First-principles data

Compound & Space group & Case & Theory & Remark & Result \\
\hline
ZrPtS$_{2}$Se$_{2}$ & P3m1 & $\mathrm{As_{S}}$ (next to 3 Zr), on 1 of 8 sublattice sites & r2SCAN+D3(BJ) & - & density of states within about 0.4 eV of the Fermi level 0.177 states/eV per atom \\
NbNiAl2 & I-4m2 & Ta substituting for Nb, 11.1% Ta & PBEsol & - & density of states within about 0.4 eV of the Fermi level 0.800 states/eV per atom \\
TaSiC$_{2}$ & P6$_{3}$mc & neutral $\mathrm{F_{i}}$, 32-atom host supercell & PBEsol & - & density of states within about 0.4 eV of the Fermi level 0.328 states/eV per atom \\
shandite-type Rh$_{3}$Sn$_{2}$S$_{2}$ & - & $\mathrm{Fe_{Rh}}$, 16.7% Fe doping & r2SCAN+rVV10 & doubtful & density of states within about 0.4 eV of the Fermi level 0.369 states/eV per atom \\
HfZrVN$_{3}$ & P3m1 & $\mathrm{F_{N}}$ (next to 3 V and 3 Zr), 16.7% F doping & PBEsol & - & density of states within about 0.4 eV of the Fermi level 0.536 states/eV per atom; spin polarisation near the Fermi level 5.55 %; net spin moment of the cell 2.109 μB; largest spin moment on one atom 1.956 μB \\
ZrTiSi4 & F222 & - & optB88-vdW & - & density of states within about 0.4 eV of the Fermi level 0.362 states/eV per atom \\
TiIrSi & Pnma & neutral $\mathrm{Si_{Ir}}$, 24-atom host supercell & PBEsol & doubtful: the average over energy may be far from the value at the Fermi level itself, and can even change the other way & density of states within about 0.4 eV of the Fermi level 0.592 states/eV per atom \\
Pt$_{3}$NiSi$_{4}$ & Pm & $\mathrm{Al_{Si}}$ (next to 2 Ni and 4 Pt), on 1 of 16 sublattice sites & r2SCAN & - & density of states within about 0.4 eV of the Fermi level 0.253 states/eV per atom \\